optB88-vdW//rev-vdW-DF2 run on (110) facet of RuAl, Al/Ru-terminated, with adsorbed CH3, 1.01 nm² of surface per periodic cell (remark: not checked against measurements) finished: E_ads per adsorbate at 1.0 nm⁻² (average, negative = bound) = -2.08 eV, E_ads per adsorbate at 3.9 nm⁻² (average, negative = bound) = -2.13 eV, E_ads per adsorbate at 5.9 nm⁻² (average, negative = bound) = -2.02 eV, E_ads per adsorbate at 7.9 nm⁻² (average, negative = bound) = -1.89 eV, E_ads per adsorbate at 8.9 nm⁻² (average, negative = bound) = -1.83 eV, E_ads per adsorbate at 9.9 nm⁻² (average, negative = bound) = -1.72 eV
r2SCAN+rVV10 run on Pca2_1 Hf0.5Zr0.5O2(001) ferroelectric capacitor with Si-terminated CoSi2(001) electrodes under short-circuit boundary conditions, 8 cation planes thick, ordered alloy, fluorite-type CoSi2 strained to fit the film, abrupt single-domain model, polarization counted from cubic fluorite, with 1/2 F added for each outermost cation at its top interface, polarized away from the top interface (remark: not checked against measurements; the electrode is strained by up to 5.1%; an electrode reconstructed) finished: normalized out-of-plane polarization P/P_bulk in the middle of the film = 100 %
rev-vdW-DF2 run on bare Ir(111), band of the antisymmetric Mo-O stretch of O bonded to Ir and Mo (one mode per cell) at the reacting site before the step MoO2Cl* → MoO2* + Cl* (earlier: MoO2Cl2 dissociates at its bond to Cl), 1.0 nm² cell (remark: not checked against measurements) finished: IR intensity per cell with the field normal to the surface = 0.0 km/mol
PBEsol on r2SCAN geometries run on an extra Ni atom in amorphous Al3O3N, mean over cells' lowest sites (remark: not checked against measurements; a learned potential made the glass) finished: (+2/+1) CTL above the VBM = 1.04 eV, (+1/0) CTL above the VBM = 1.51 eV
r2SCAN+rVV10 run on one lead atom adsorbed on a graphene sheet (remark: this method missed its lab check on barriers) finished: Ea for hopping along the fast-diffusion direction = 0.012 eV
r2SCAN+rVV10 run on densified a-SiO2, reaction Si-O + HCl → Si-Cl + H-O of one molecule with one Si-O bond, for one representative 1.62 Å Si–O bond, attacked Si coordinated by 4 O, leaving O by 2 Si, Si–O–Si angle 139° (remark: not checked against measurements; the glass is a bond-switching model) finished: E(pre-reaction complex) − E(empty glass) − E(free molecule) = 0.71 eV
binary-encounter-Bethe (BEB) theory on G0W0 levels//ωB97X-D3(BJ) run on gaseous Ga(NH2), name: amidogallium (remark: not checked against measurements) finished: electron collisional ionisation rate coefficient in a Maxwellian plasma with kT_e = 2 eV = 3.9e-16 m³/s, electron collisional ionisation rate coefficient in a Maxwellian plasma with kT_e = 3 eV = 2.4e-15 m³/s, electron collisional ionisation rate coefficient in a Maxwellian plasma with kT_e = 5 eV = 1.2e-14 m³/s, electron collisional ionisation rate coefficient in a Maxwellian plasma with kT_e = 10 eV = 5.3e-14 m³/s
RPBE//rev-vdW-DF2 run on Cl transfer from adsorbed SiClOCH(CH3)2 to the Si/Ti-terminated C54-TiSi2(131) surface (unit cell with a < b < c) to give SiOCH(CH3)2* and Cl* (remark: no saddle, and the path may rise further) finished: top of the proposed energy profile, referenced to the adsorbed reactant = 0.03 eV
r2SCAN run on Ga-Zn-O in the amorphous phase (Ga:Zn at. ratio 1:5), O atom (bonded to 1 Ga and 3 Zn; 3.33 Å from the defect) at interstitial H (charge +1; as a hydroxyl; nearest metals Ga at 2.5 Å, Zn at 2.6 Å, Zn at 2.9 Å, Zn at 2.9 Å and Zn at 3.0 Å) (remark: such values missed their lab check; a learned potential made the glass) finished: ¹⁷O quadrupole coupling C_Q (eQV_zz/h) = 2.61 MHz, asymmetry parameter η of the electric field gradient tensor = 0.88
r2SCAN-D4/SMD//B3LYP-D4 with 12 explicit outer waters run on dissociation of [Hg(SO4)(H2O)5] into [Hg(SO4)(OH)(H2O)2]⁻, H⁺ and 2 H2O in water, ligand, in any protonation state: sulfate (remark: the same calculation in ωB97M-V/SMD missed its lab check; the method's mean absolute error on like measurements is 2.6 log units) finished: −log₁₀ Ka (T = 25 °C) = 1.9
r2SCAN run on amorphous Ga2O3, O atom (bonded to 3 Ga; 2.78 Å from the defect) at an O vacancy holding two H (charge +2; as one H on metal and a hydroxyl; the missing O was bonded to 3 Ga; nearest metals Ga at 1.7 Å, Ga at 2.1 Å, Ga at 2.9 Å, Ga at 3.3 Å and Ga at 3.4 Å) (remark: not checked against measurements; a learned potential made the glass; without the cell's charged background, about 0.2 eV higher per unit of positive charge; with the core hole its sign may differ) finished: initial-state O 1s binding energy relative to the average for oxygen in the defect-free film = 0.29 eV, O 1s binding energy shift in the initial-state approximation, relative to the same atom without the defect = 0.37 eV
LAK on r2SCAN geometries run on amorphous In-Ga-Zn oxide (In:Ga:Zn = 3:2:1), O atom (bonded to 1 In, 1 Ga and 1 Zn; 3.38 Å from the defect) at an O vacancy (charge +2; the missing O was bonded to 1 In, 1 Ga and 1 Zn; nearest metals Ga at 2.1 Å, Zn at 2.1 Å, In at 2.2 Å, Ga at 3.1 Å and Ga at 3.3 Å) (remark: such values missed their lab check; a learned potential made the glass) finished: ¹⁷O quadrupole coupling C_Q (eQV_zz/h) = 4.65 MHz
r2SCAN+rVV10 with PBEsol's Born charges and ε∞ run on coherent, periodic multilayer of rock-salt-type MgO and ZnO with layers parallel to (111), cation planes per layer: 1/1, cell: stress-free, space group: R-3m, axes: pseudocubic a ≤ b ≤ c, T: 0 K, single domain, constant strain (remark: not checked against measurements; r2SCAN+rVV10 misses the rise in permittivity seen in real (Be,Mg)O films) finished: static relative permittivity εr (lowest principal value) = 13.2, principal static dielectric constant ε2 (ε1 ≤ ε2 ≤ ε3) = 15.3, largest principal component of the total (electronic + ionic) static dielectric tensor = 15.3
harmonic transition-state theory on r2SCAN+rVV10//rev-vdW-DF2 run on reaction Ru(CH2CHCH2)2(cod)* → Ru(CH2CHCH2)2* + cod* on Ru(0001) precovered with 7.5 NH per nm², 1.59 nm² cell, cod: 1,5-cyclooctadiene (remark: the same calculation in rev-vdW-DF2 missed its lab check on clean surfaces' barriers; the layer has a lower arrangement that the search missed; may be too fast, as any rise to the separated fragments isn't counted) finished: log10 k_fwd (s⁻¹) at 200 °C = -9.5, log10 k_fwd (s⁻¹) at 300 °C = -5.0, log10 k_fwd (s⁻¹) at 400 °C = -1.8, common logarithm of the reaction probability per surface collision from the gas phase at 300 °C, layer blocking not included = -13.1
rev-vdW-DF2//r2SCAN+rVV10 run on MgF2(110), reaction Mg(acnac)2* → Mg vacancy + Mg(acnac)2(g) (acnac = 4-iminopent-2-en-2-olate) at a top Mg atom (originally bonded to 5 F), 1.58 nm² cell (remark: not checked against measurements; a state may be metastable) finished: energy required for desorption of the etch product = 3.43 eV
ωB97X-D3(BJ) run on gas-phase proton-transfer reaction SiCl3NH2 + NH3 → SiCl2(NH2)2 + HCl finished: Si-N bond length in the first product (bond formed by the reaction) = 1.69 Å, first-product Mayer bond order for the newly created Si–N bond = 1.29, q_Hirshfeld(Si) in product 1 = 0.42 e, r(H–Cl) for the bond formed in the second product = 1.28 Å, Mayer bond order (MBO) of the newly formed H–Cl bond in the second product = 0.99
r2SCAN run on W in Pm-3n, No. 223, He interstitial defect (He_i), energetically preferred site, He with 4 neighboring W finished: closest He-W contact = 1.81 Å, distance between the He atom and the closest W site of the perfect lattice = 1.72 Å
rev-vdW-DF2 run on bare rutile TiO2(110), ordered monolayer of the phosphonic acid C11H25O3P (R-PO(OH)2 → RPO3H* + H*, R = undecyl, H* on a surface anion), 3.49 molecules per nm², 2 per cell (remark: sensitive to the slab's thickness; protons moved, so the layer isn't quite the equation's product) finished: number of gauche dihedrals in the tail chains = 0 per cell, average number of molecule–surface bonds = 1.5 per molecule, average length of the bonds between the molecule's oxygen and surface titanium = 2.08 Å
HSE06 on r2SCAN geometries run on amorphous In-Ga-Zn-O (In:Ga:Zn = 2:3:1), In atom (bonded to 5 O; 2.50 Å from the defect) at interstitial H (charge -1; as a hydroxyl; nearest metals Zn at 2.4 Å, In at 2.5 Å, In at 2.5 Å, Ga at 2.7 Å and Ga at 2.7 Å) (remark: such values missed their lab check, which had only other elements; a learned potential made the glass; metals trap two of the electrons, and in HSE06 such forms are almost never as stable as charge +1) finished: ¹¹⁵In C_Q = 138 MHz
PBEsol on r2SCAN+rVV10 geometries run on perovskite-type BaTiO3 in which scandium replaces 1 of the titanium atoms and fluorine replaces 1 of the oxygen atoms in 8 formula units, lowest-energy configuration found, zero stress, space group Cm, pseudocubic axes with a ≤ b ≤ c (remark: not checked against measurements) finished: average Born effective charge of Ba along the a axis = 2.75 e, average Ba Born charge Z* parallel to b = 2.75 e, average Born effective charge of Ba along the c axis = 2.87 e, average Born effective charge of Ti along the a axis = 6.17 e, average Ti Born charge Z* parallel to b = 6.17 e, average Born effective charge of Ti along the c axis = 5.48 e
harmonic transition-state theory on optB88-vdW//rev-vdW-DF2 run on reaction Al(Me-amd)(CH3)* → Al(CH3)* + Me-amd* on Co(0001), Me-amd: N,N'-dimethylacetamidinate (remark: the same calculation in rev-vdW-DF2 missed its lab check on barriers) finished: log10 k_fwd (s⁻¹) at 200 °C = 8.1, log10 k_fwd (s⁻¹) at 300 °C = 8.8, log10 k_fwd (s⁻¹) at 400 °C = 9.3, log₁₀(k_−1/s⁻¹), reverse step, per site with θ = 1 for each reacting adsorbate, T = 300 °C = 10.9
DD-PBE0 on HSE06 geometries run on monoclinic ZrO2, Ge-Ge pair (Ge_Zr–Ge_Zr), net charge +1, spin state S = 1/2, defect symmetry ~Ci finished: total spin population on the Ge atoms = -0.02 electrons, total spin population on the O atoms = 1.02 electrons, total spin population on the Zr atoms = -0.01 electrons
r2SCAN+rVV10 run on otherwise clean GaAs(111)A-(2×2), reaction C(CH3)3* → H* + CH2C(CH3)2(g) (β-hydride elimination; the group's β H atom goes to a surface As atom that is bonded to its site) at two bonded surface atoms (Ga-C(CH3)3 and bare As), cell cross-section 1.66 nm² parallel to the surface (remark: not checked against measurements) finished: net reaction energy to the desorbed, separated products = 1.84 eV, ΔEr to the adsorbed product state, prior to desorption = 1.46 eV, energy of desorption of the gaseous product = 0.38 eV
HSE06 on r2SCAN geometries run on amorphous In-Zn oxide (In:Zn = 5:1), O atom (bonded to 3 In and 1 Zn at 1.94 to 2.52 Å), defect-free, quenched sample 6 (remark: such values missed their lab check; a learned potential made the glass) finished: ¹⁷O quadrupole coupling C_Q (eQV_zz/h) = 2.17 MHz